First-principles data

Calculations on Lu1 Si1 in Cmcm, No. 63 (0.2 at.% excess Lu) with RPBE + dilute-defect thermodynamics (remark: the same calculation in r2SCAN missed its lab check on diffusion in compounds; a lower path may exist) yield an effective activation energy for diffusion via Si vacancies along the b axis at 300 °C (formation + migration) of 4.17 eV, an apparent b-axis diffusion activation energy at 300 °C, Lu antisite–vacancy complex mechanism, formation plus migration of 3.63 eV, an apparent b-axis diffusion activation energy at 300 °C, Si antisite–vacancy complex mechanism, formation plus migration of 10.81 eV and an effective diffusion activation energy parallel to b at 300 °C, divacancy mechanism, including formation and migration terms of 4.91 eV.

Calculations on a substitutional Rh atom in bcc Ta with DFT (PBEsol) (remark: this method missed its lab check) yield a change in defect formation energy at -1.5% volumetric strain under hydrostatic deformation of -99 meV, a change in defect formation energy at +1.5% volumetric strain under hydrostatic deformation of 96 meV, a formation energy shift under -2% in-plane biaxial strain on (110) of -132 meV, a formation energy shift under +2% in-plane biaxial strain on (110) of 113 meV, a ΔEf at -1% strain under uniaxial stress along [100] of -17 meV and a ΔEf at +1% strain under uniaxial stress along [100] of 17 meV.

Calculations on the etch step (*Ge)2(*GeH)Si(OH) + HF(g) → (*Ge)2(*GeH)SiF + H2O(g) (HF replacing OH) on Si0.5Ge0.5(100) with each Si–Ge dimer capped by OH at Si and H at Ge, alternating sides along the row (at the Si that starts bonded to O at 1.66, Ge at 2.39, Ge at 2.39 and Ge at 2.46 Å, whose 1.66 Å bond breaks, 1.22 nm² cell) with r²SCAN+rVV10 (remark: its k-points omit Γ, so the gap may be too wide; one random arrangement of the alloy) yield a lowest unoccupied orbital energy ε_LUMO of the slab relative to E_vac (post-step, any volatile product removed) of -3.47 eV.

With binary-encounter-Bethe (BEB) theory on Hartree-Fock orbitals with an ωB97M-V threshold, we obtain for gaseous AlMeCl2 (name: dichloro(methyl)aluminium) (remark: not checked against measurements) a maximum of the total ionization cross section σ_ion(E) for electron collisions of 11.6 Å² and an electron energy E_max at peak ionization cross section of 69 eV.

With harmonic transition-state theory on RPBE//rev-vdW-DF2, we obtain for decomposition of adsorbed Mo(C2H4)Br3 to adsorbed MoBr3 and adsorbed C2H4 on the Mo(110) surface (remark: a lower path, on which other bonds change too, may exist; a reactant or product has no intact minimum; further bonds break past the saddle) a base-10 logarithm of the forward reaction rate constant in s⁻¹ at 200 °C of 3.0, a base-10 logarithm of the forward reaction rate constant in s⁻¹ at 300 °C of 4.6 and a base-10 logarithm of the forward reaction rate constant in s⁻¹ at 400 °C of 5.8.

Calculations on a magnesium divacancy in Mg1 O1 (charge -2, spin 1, about D2h symmetry, nucleus: O with 5 Mg at 2.01 to 2.06 Å, 3.16 Å from the atom with the most spin, mean of 4 alike) with HSE06 hybrid DFT yield an isotropic ¹⁷O hyperfine constant A_iso of -1.82 MHz, an anisotropic ¹⁷O hyperfine coupling constant b (A∥ = a + 2b) of -1.94 MHz, a nuclear quadrupole coupling constant of ¹⁷O of 0.96 MHz, a quadrupole asymmetry parameter of 0.11, a N↑ − N↓ in the atom's Voronoi cell of 0.025 electrons and a l = 0 projected spin population in the atom's PAW sphere of 0.001 electrons.

Calculations on perovskite-type CaTiO3 in which lanthanum replaces 2 of the calcium atoms and aluminum replaces 2 of the titanium atoms in 8 formula units (one quasi-random cell, stress-free, space group P1, pseudocubic axes a ≤ b ≤ c) with DFT (PBEsol) (remark: the same calculation in PBEsol on the r2SCAN+rVV10 structure missed its lab check) yield an optical dielectric constant along the a axis of 5.64, a high-frequency dielectric constant along b of 5.63 and a clamped-ion dielectric constant in the c direction of 5.71.

With DFT (PBEsol), we obtain for polar orthorhombic (Pca21) HfO2 with Ni on 6.25% of the cation sites and compensating vacancies on 3.12% of the O sites (stress-free, one quasi-random Hf30Ni2O62 cell, uniform polarization reversal with the polar and spacer layers swapping roles) (remark: not checked against measurements; another path to the same state is lower) an activation barrier for ferroelectric switching of 109.5 meV per formula unit.

Calculations on O in place of one Si atom 2.1 Å below the Sc-terminated ScSi(010) surface (axes c < a < b, O relaxes off the site) with BEEF-vdW on rescaled rev-vdW-DF2 geometries (remark: the same calculation in rev-vdW-DF2 missed its lab check on pure metals) yield a ΔE for host + H2O(g) → host with O replacing one Si + H2(g) + Si(s) of -0.05 eV and a segregation energy E_seg with respect to the same type of site at a depth of 5.4 Å (negative if this site is favoured) of -0.22 eV.

With ωB97M-V//ωB97X-D3(BJ), we obtain for the gas-phase dissociative electron attachment e⁻ + (SiMeCl2)2 → CH3SiCl2SiCl2 + CH3⁻ (parent molecule: 1,1,2,2-tetrachloro-1,2-dimethyldisilane) (remark: not checked against measurements) a minimum energy thermochemically required for the reaction at 0 K of 3.82 eV.

With r2SCAN meta-GGA, we obtain for diffusion of the interstitial H along the Σ5 (001) twist grain boundary in diamond-cubic Si (charge 0) (remark: not checked against measurements) an E(segregated defect) − E(same defect in bulk Si) of -0.70 eV.

With ωB97M-V//PBE0-D3(BJ), we obtain for the gas-phase reaction TaF5 + H2 → TaHF4 + HF (remark: not checked against measurements; the saddle lies below the separated products) a single-step enthalpy of the transition state relative to separated reactants at 298 K of 148.6 kJ mol⁻¹, a single-step Gibbs energy of the transition state relative to separated reactants at 298 K and 1 bar of 181 kJ mol⁻¹, a single-step Gibbs energy of the transition state relative to separated reactants at 500 K and 1 bar of 204 kJ mol⁻¹ and a single-step Gibbs energy of the transition state relative to separated reactants at 700 K and 1 bar of 228 kJ mol⁻¹.

Calculations on SiI2N(CH3)2* → N(CH3)2* + SiI2* on the Si-terminated (10-11) surface of hexagonal MoSi2 with harmonic transition-state theory on r²SCAN+rVV10//rev-vdW-DF2 (remark: the same calculation in rev-vdW-DF2 missed its lab check on barriers; the surface itself rearranges; the barrier may be too low, as DFT didn't follow the whole path) yield a base-10 logarithm of the per-site reverse rate constant in s⁻¹ at 300 °C and unit coverages of 4.9.

With ωB97M-V//ωB97X-D3(BJ), we obtain for the gas-phase dissociation TaF4(OiPr) → TaF3(OiPr) + F (remark: not checked against measurements) a bond dissociation energy (BDE) at 0 K of 6.05 eV.

With r²SCAN on r²SCAN+rVV10 geometries, we obtain for a freestanding GaN thin film with (0001) orientation and 3 cation layers derived from the wurtzite structure (P63mc) (2×2 cell, with 1 × (N³⁻ added on the positive face and N³⁻ taken off on the negative face) per 35 Å² cell) (remark: not checked against measurements; unsure, as the film's gap is nearly or fully closed in r2SCAN+rVV10) a surface formation energy (mean of both faces) of 2.8 J m⁻², an energy relative to bulk wurtzite (P63mc) of 1012.1 meV per cation and a vacuum level on the side the polarization points toward minus that on the opposite side of -0.69 eV.

With LAK, we obtain for Hg2 Na1 in P6/mmm, No. 191 (r2SCAN structure) (remark: the lattice has imaginary phonons at 295 K in one or more functionals) a ⟨vF⟩ of 11.4 ×10⁵ m/s.

With B3LYP-D4/C-PCM with no outer waters, we obtain for [FeCl4]⁻(aq) (tetrahedral, sextet) a highest harmonic frequency of 354 cm⁻¹.

Calculations on the reaction Cl* + H* → HCl(g) (recombinative desorption) at the two atoms of one dimer (Si-Cl and Si-H) on otherwise hydrogen-terminated silicon (001)-(2×1) with one gallium atom in the nearest equivalent top site not bonded to the reaction site (no H on Ga, 2.36 nm² cell) with RPBE//r²SCAN+rVV10 (remark: r2SCAN+rVV10 missed its lab check on barriers; the saddle may be that of another motion) yield an activation energy barrier (Ea) of 2.51 eV, an Eb,rev referenced to the adsorbed products of 0.00 eV and an overall activation energy, largest rise from any state to a later one, with desorption included of 2.51 eV.

With r²SCAN+rVV10, we obtain for a free-standing (110) film of 4 cation layers cut from rutile (P42/mnm) GeO2 (at +2% biaxial strain, bare) (remark: not checked against measurements) a cation Bader charge averaged over cation layer 1 on both sides (layer 1 = outermost) of 2.48 e and a cation Bader charge averaged over cation layer 2 on both sides (layer 1 = outermost) of 2.56 e.

Calculations on Ca1 In4 Pd1 in Cmcm, No. 63 (r2SCAN structure, axes a < c < b) with r²SCAN with spin–orbit coupling yield a resistivity–mean free path product for transport along a, constant-λ approximation of 13.3 ×10⁻¹⁶ Ω m², a ρλ along the b axis at constant λ of 20.9 ×10⁻¹⁶ Ω m², a ρ₀λ product along c (constant mean free path approximation) of 17.7 ×10⁻¹⁶ Ω m² and a resistivity × mean free path (constant MFP, based on direction-averaged conductivity) of 16.7 ×10⁻¹⁶ Ω m².

Calculations on the gas-phase dissociative electron attachment e⁻ + c-C4F7 → C4F6 (SMILES FC1(F)[C]C(F)(F)C1(F)F) + F⁻ (parent molecule: heptafluorocyclobutyl radical) with PBE0-D3(BJ)//ωB97X-D3(BJ) (remark: not checked against measurements) yield a minimum energy thermochemically required for the reaction at 0 K of 2.01 eV.

With ωB97M-V/C-PCM//B3LYP-D4, we obtain for the combined attack of H3PO4 and H3O⁺ on a Si(OSiH3)2(OH)-OSiH3 cluster representing SiO2 with Si–O bond rupture in aqueous medium (3 further explicit waters, etchant at 1 mol/L, its parts already together, associative path) (remark: this method missed its lab check) a Gibbs free energy barrier at 25 °C (largest rise from the reactants or any preceding minimum) of 76.3 kJ mol⁻¹ and a log10 of the pseudo-first-order Eyring rate constant per bond in s⁻¹ at 25 °C and 1 mol/L preassociated etchant of -0.6.

Calculations on the reaction Ru(C6H6)(chd) → Ru(chd)* + C6H6* (Ru(C6H6)(chd) = (benzene)(1,3-cyclohexadiene)ruthenium) at a full inhibitor layer of aniline (bound by aniline → C6H6N* + ½ H2; 4.5 per nm²) on clean (100)-oriented TiN surface (1.78 nm² cell) with rev-vdW-DF2//r²SCAN+rVV10 (remark: not checked against measurements; a structure isn't fully relaxed; from a constrained structure, not a true saddle) yield a TS energy relative to separated reactants of 6.21 eV, an activation barrier relative to the adsorbed state of 6.70 eV and an ETS(inhibited) − ETS(uninhibited), each at its best site of 6.90 eV.

With r2SCAN meta-GGA, we obtain for an O atom (bonded to 3 In; 3.05 Å from the defect) at an O vacancy (charge 0; the missing O was bonded to 3 In; nearest metals In at 1.7 Å, In at 2.0 Å, In at 2.6 Å, In at 3.8 Å and In at 3.8 Å) in amorphous In2O3 (remark: not checked against measurements; a learned potential made the glass; it may ionize in a larger cell; with the core hole its sign may differ) an initial-state chemical shift of the O 1s binding energy from its mean in the defect-free film of -0.37 eV and an O 1s BE shift (initial state only, same atom, defective minus pristine) of 0.03 eV.

Calculations on the reaction cyclo[CH2CH2CH2CH2CH]* → cyclo[CH2CH2CH2CHCH]* + H* on Si-terminated C49-TiSi2(021) (axes a < c < b) with optB88-vdW//rev-vdW-DF2 (remark: the same calculation in rev-vdW-DF2 missed its lab check; the barrier may be too low, as DFT didn't follow the whole path) yield an activation energy from the adsorbed reactant of 1.49 eV.

Calculations on the gas-phase dissociative electron attachment e⁻ + CH3CO → CH2=C=O + H⁻ (parent molecule: acetyl radical) with B2GP-PLYP-D3(BJ)//ωB97X-D3(BJ) (remark: not checked against measurements) yield a minimum energy thermochemically required for the reaction at 0 K of 1.24 eV.

Calculations on a shorted capacitor of polar (Pca21) Hf0.5Zr0.5O2 (001) between Si-ended MoSi2(001) electrodes (8 cation planes thick, ordered alloy, tetragonal MoSi2 strained to fit the film, abrupt single-domain model, polarization counted from cubic fluorite, polarized from bottom to top, with one O moved from the film's outermost layer into the electrode at the bottom interface, one per 53 Å², neutral cell) with r²SCAN+rVV10 (remark: not checked against measurements) yield a post-relaxation distance from the vacant lattice site to the closest Zr of 2.27 Å, a post-relaxation distance from the vacant lattice site to the closest Si of 2.24 Å, a post-relaxation distance from the vacant lattice site to the closest O of 2.54 Å, a post-relaxation distance from the vacant lattice site to the closest Mo of 2.17 Å, a distance from the moved O to the nearest Si (after relaxation) of 1.80 Å and a distance from the moved O to the nearest Mo (after relaxation) of 2.09 Å.

Calculations on the Σ11 (110)/(-7 -7 12)[1-10] asymmetric tilt grain boundary in bcc W with r2SCAN meta-GGA (remark: not checked against measurements) yield a work of separation relative to the crystal's relaxed free surfaces of 4.56 J m⁻² and a work of separation of the perfect crystal along the grain boundary planes of 7.35 J m⁻².

With ωB97M-V/C-PCM//B3LYP-D4, we obtain for F⁻-induced Si–O scission of SiF3-OSi(NH2)3 (SiON cluster model) in water (3 further explicit waters, etchant at 1 mol/L, associative path) (remark: this method missed its lab check; the change with temperature is unreliable) a lg(k/s⁻¹) per bond from Eyring theory at 80 °C and c(etchant) = 1 mol/L of 4.8.

Calculations on polar orthorhombic (space group No. 29) ZrO2 co-substituted with Al (3.12% of cation sites) and Ga (3.12% of cation sites) plus compensating O-site vacancies (1.56% of O sites) (stress-free, one quasi-random Zr30AlGaO63 cell, uniform polarization reversal through the tetragonal structure) with HSE06 on r²SCAN+rVV10 geometries (remark: not checked against measurements; the reversed state isn't stable) yield a barrier to reach the tetragonal phase of 10.1 meV per formula unit.

With DD-PBE0 on HSE06 geometries, we obtain for Al on the Ti site adjacent to the O vacancy in anatase TiO2 (charge +2, spin 1/2, about C1 symmetry, nucleus: O with 3 Ti at 1.90 to 2.03 Å, 2.7 Å from the atom with the most spin) (remark: the defect's images may have set the spin's place) an isotropic ¹⁷O hyperfine constant A_iso of -8.90 MHz, an anisotropic ¹⁷O hyperfine coupling constant b (A∥ = a + 2b) of -8.63 MHz and a N↑ − N↓ in the atom's Voronoi cell of 0.051 electrons.

With a collision-limit estimate on CCSD(T)//PBE0-D3(BJ), we obtain for the gas-phase reaction GaH2 → GaH + H (remark: not checked against measurements) a log₁₀ of the upper-bound high-pressure-limit rate coefficient in s⁻¹ at 200 °C of -2.1, a log₁₀ of the upper-bound high-pressure-limit rate coefficient in s⁻¹ at 300 °C of 0.9 and a log₁₀ of the upper-bound high-pressure-limit rate coefficient in s⁻¹ at 400 °C of 3.1.